{"formula": "ordered In0.125Al0.875As0.625P0.375", "sg": "R3m, No. 160", "xc": "PET-OMat-S+D3(BJ) (machine-learned potential)", "elastic constant C44 [GPa]": 34.09, "Poisson's ratio (Hill average)": 0.277, "Vickers hardness (empirical estimate) [GPa]": 5.890, "longitudinal speed of sound in a polycrystal [km/s]": 5.954, "transverse speed of sound in a polycrystal [km/s]": 3.305, "elastic Debye temperature [K]": 388.7}
{"formula": "Ba3Ga2O6", "sg": "I4/mmm", "xc": "PET-MAD-S 1.6 (machine-learned potential)", "elastic constant C44 [GPa]": 49.73, "Poisson's ratio (Hill average)": 0.292, "longitudinal speed of sound in a polycrystal [km/s]": 5.207, "transverse speed of sound in a polycrystal [km/s]": 2.822, "elastic Debye temperature [K]": 376.4}
{"formula": "Rh3ScB2", "sg": "P6/mmm, No. 191", "xc": "PET-OMAD-S (machine-learned potential)", "elastic constant C44 [GPa]": 109.5, "Poisson's ratio (Hill average)": 0.312, "longitudinal speed of sound in a polycrystal [km/s]": 6.478, "transverse speed of sound in a polycrystal [km/s]": 3.388, "elastic Debye temperature [K]": 488.3}
{"formula": "Al6P5As", "sg": "P3m1", "xc": "PET-OMAD-S+D3(BJ) (machine-learned potential)", "elastic constant C44 [GPa]": 36.30, "Poisson's ratio (Hill average)": 0.290, "Vickers hardness (empirical estimate) [GPa]": 6.241, "longitudinal speed of sound in a polycrystal [km/s]": 7.241, "transverse speed of sound in a polycrystal [km/s]": 3.937, "elastic Debye temperature [K]": 479.1}
{"formula": "In3Ga2AsP4", "sg": "R3m", "xc": "DFT (PBEsol)", "elastic constant C44 [GPa]": 32.06, "Poisson's ratio (Hill average)": 0.277, "Vickers hardness (empirical estimate) [GPa]": 5.449, "longitudinal speed of sound in a polycrystal [km/s]": 4.951, "transverse speed of sound in a polycrystal [km/s]": 2.751, "elastic Debye temperature [K]": 317.2}
{"formula": "HfSiO4", "sg": "I41/amd", "xc": "DFT (PBEsol)", "elastic constant C44 [GPa]": 112.2, "Poisson's ratio (Hill average)": 0.296, "longitudinal speed of sound in a polycrystal [km/s]": 7.394, "transverse speed of sound in a polycrystal [km/s]": 3.981, "elastic Debye temperature [K]": 600.7}
{"formula": "Al2AgZr", "sg": "P4/mmm, No. 123", "xc": "EAM (force field)", "elastic constant C44 [GPa]": 22.57, "Poisson's ratio (Hill average)": 0.445, "longitudinal speed of sound in a polycrystal [km/s]": 3.960, "transverse speed of sound in a polycrystal [km/s]": 1.248, "elastic Debye temperature [K]": 160.2}
{"formula": "CGe2Si7", "sg": "R3m, No. 160", "xc": "PET-OMat-S (machine-learned potential)", "elastic constant C44 [GPa]": 54.42, "Poisson's ratio (Hill average)": 0.236, "Vickers hardness (empirical estimate) [GPa]": 8.416, "longitudinal speed of sound in a polycrystal [km/s]": 7.218, "transverse speed of sound in a polycrystal [km/s]": 4.243, "elastic Debye temperature [K]": 524.9}
{"formula": "Al2Cu2Ag", "sg": "P3m1, No. 156", "xc": "PET-MAD-S 1.6 (machine-learned potential)", "elastic constant C44 [GPa]": 48.99, "Poisson's ratio (Hill average)": 0.284, "longitudinal speed of sound in a polycrystal [km/s]": 5.296, "transverse speed of sound in a polycrystal [km/s]": 2.907, "elastic Debye temperature [K]": 391.2}
{"formula": "InPd6Zr", "sg": "P4/mmm, No. 123", "xc": "PET-OMat-S (machine-learned potential)", "elastic constant C44 [GPa]": 80.77, "Poisson's ratio (Hill average)": 0.319, "longitudinal speed of sound in a polycrystal [km/s]": 4.671, "transverse speed of sound in a polycrystal [km/s]": 2.409, "elastic Debye temperature [K]": 316.1}
{"formula": "PtCu4", "sg": "C2/m, No. 12", "xc": "SevenNet-l3i5 (machine-learned potential)", "elastic constant C44 [GPa]": 65.50, "Poisson's ratio (Hill average)": 0.385, "longitudinal speed of sound in a polycrystal [km/s]": 4.332, "transverse speed of sound in a polycrystal [km/s]": 1.871, "elastic Debye temperature [K]": 270.6}
{"formula": "Mo3Ta3Sb2", "sg": "R32, No. 155", "xc": "PET-OMat-S (machine-learned potential)", "elastic constant C44 [GPa]": 100.4, "Poisson's ratio (Hill average)": 0.288, "longitudinal speed of sound in a polycrystal [km/s]": 5.024, "transverse speed of sound in a polycrystal [km/s]": 2.743, "elastic Debye temperature [K]": 349.9}
{"formula": "ZrIn2ZnN4", "sg": "I-4, No. 82", "xc": "SevenNet-0+D3(BJ) (machine-learned potential)", "elastic constant C44 [GPa]": 67.49, "Poisson's ratio (Hill average)": 0.337, "longitudinal speed of sound in a polycrystal [km/s]": 5.597, "transverse speed of sound in a polycrystal [km/s]": 2.778, "elastic Debye temperature [K]": 377.8}
{"formula": "Hf2Ta2CN3", "sg": "P3m1", "xc": "SevenNet-l3i5 (machine-learned potential)", "elastic constant C44 [GPa]": 121.2, "Poisson's ratio (Hill average)": 0.318, "longitudinal speed of sound in a polycrystal [km/s]": 5.916, "transverse speed of sound in a polycrystal [km/s]": 3.054, "elastic Debye temperature [K]": 451.2}
{"formula": "BiAu2Ni3", "sg": "P-6m2, No. 187", "xc": "SevenNet-0 (machine-learned potential)", "elastic constant C44 [GPa]": 25.40, "Poisson's ratio (Hill average)": 0.376, "longitudinal speed of sound in a polycrystal [km/s]": 3.521, "transverse speed of sound in a polycrystal [km/s]": 1.567, "elastic Debye temperature [K]": 205.4}
{"formula": "In2AlP2As", "sg": "P-3m1", "xc": "PET-OMat-S (machine-learned potential)", "elastic constant C44 [GPa]": 33.92, "Poisson's ratio (Hill average)": 0.322, "longitudinal speed of sound in a polycrystal [km/s]": 4.595, "transverse speed of sound in a polycrystal [km/s]": 2.352, "elastic Debye temperature [K]": 287.7}